Simulation summary

Task: estimate the HSE06 ΔSCF on r2SCAN+rVV10 geometries result for a C atom (bonded to 2 H, N and C; one of 4 alike) of intact adsorbed Hf(NEtMe)4 on amorphous InGaZnO4 with 6.9 OH per nm² (coverage 0.43 per nm²) (remark: its lab check passed, but had no case like this; one small patch, and a learned potential made the glass; the surface is metastable, as it has a lower form; at best metastable, as a reacted form is lower).
Answer: core-level C 1s binding energy (from the vacuum level of the adsorbate-free surface, calibrated to one measured line) 290.30 eV

Task: estimate the HSE06 result for the Sr-F pair (Sr_La–F_O) in rhombohedral AlLaO3 (in its lowest form at each charge) (remark: rough, as the host's stress is far from linear; depends on the cell's size; not checked against measurements).
Answer: lowest principal value of the elastic dipole (positive if it expands the crystal) (charge 0) -7.8 eV, middle principal value of the elastic dipole (positive if it expands the crystal) (charge 0) -5.0 eV and highest principal value of the elastic dipole (positive if it expands the crystal) (charge 0) 16.6 eV

Task: estimate the r2SCAN+rVV10 result for the etch step (*Ge)SiBr3 + HBr(g) → *GeH + SiBr4(g) (HBr breaking the last Si-Ge back bond) on H-terminated Ge(111) (one H per surface Ge atom) (1.25 nm² cell).
Answer: zero-point correction to the adsorption energy before reaction 0.02 eV and zero-point correction to the reaction energy (from the separated reactants to the separated products) 0.05 eV

Task: estimate the B2GP-PLYP-D3(BJ)//ωB97X-D3(BJ) result for the gas-phase dissociation Se(NH2)(NHtBu) → Se(NHtBu) + NH2 (remark: not checked against measurements).
Answer: bond dissociation energy at 0 K 2.14 eV

Q: What does r2SCAN+rVV10 give for a Cu atom (in CuH3N2; bonded to N, and to O of the surface) of the adsorbed product of the step O-Cu(hfac)* + N2H4 → O-Cu(NHNH2)* + Hhfac (earlier: Cu(hfac)2 binds at O-H and loses hfac as Hhfac) on (101) surface of α-cristobalite SiO2 with a single-silanol density of 4.9 nm⁻² (coverage 0.61 per nm²) (remark: the product may have lower forms)?
A: The bond length Cu-N is 1.80 Å, the bond length Cu-O (to the surface) is 1.82 Å and the height above the adsorbate-free surface's top heavy atom is 0.7 Å.

Q: What does r2SCAN+rVV10 give for antipolar orthorhombic (Pbca) ZrO2 with Al on 6.25% of the cation sites and Ta on 6.25% of the cation sites (clamped to the polar phase's (001) plane at 0% biaxial strain, in its own lowest orientation, one quasi-random Zr28Al2Ta2O64 cell) (remark: not checked against measurements)?
A: The energy relative to the polar Pca21 film is 14.8 meV per formula unit.

Q: What does PBEsol (partly with r2SCAN force constants) + T-matrix and Boltzmann transport give for substitutional Ti on the Ga site in zinc-blende GaAs [F-43m] (charge -1, 2 unpaired electrons, no free-carrier scattering, 1e20 defects/cm³) (remark: the same calculation in r2SCAN missed its lab check on dopants that give free carriers; the defect's scattering is probably a little low; leaves out scattering by the defect's spin or reorientation; from a small supercell, whose images affect the defect strongly; the force constants are rough; sensitive to a small gap between the defect's levels)?
A: The mean phonon-defect scattering rate (0.5 THz) is 0.094 ns⁻¹, the mean phonon-defect scattering rate (1 THz) is 2.3 ns⁻¹, the mean phonon-defect scattering rate (1.5 THz) is 36 ns⁻¹, the mean phonon-defect scattering rate (2 THz) is 80 ns⁻¹, the mean phonon-defect scattering rate (3 THz) is 43 ns⁻¹ and the mean phonon-defect scattering rate (4 THz) is 3.9 ns⁻¹.

Q: What does HSE06 give for the Y-Cl pair (Y_Zr–Cl_O) in monoclinic ZrO2 [P2_1/c] (charge +1, spin 1/2, on the O site with 3 Zr at a mean 2.09 Å, about C1 symmetry, nucleus: O with 3 Zr at 2.04 to 2.18 Å, 2.65 Å from the atom with the most spin) (remark: this charge is never the stable one)?
A: The isotropic ¹⁷O hyperfine coupling a is -8.52 MHz, the axial ¹⁷O hyperfine coupling b (A∥ = a + 2b) is -8.18 MHz, the quadrupole coupling eQVzz/h of ¹⁷O is -0.87 MHz, the field-gradient asymmetry η is 0.53, the net spin on the atom (in its Voronoi cell) is 0.046 electrons and the net s spin on the atom (in its PAW sphere) is 0.001 electrons.